formula  system  method  remark  impurity segregation energy from substitutional solution in bulk tungsten, energetically most favourable site (negative if bound) [eV]
Co impurity at the Σ9 (114)[1-10] symmetric tilt grain boundary in body-centered cubic W  one solute atom per 0.85 nm²  r2SCAN  this method missed its lab check  -1.30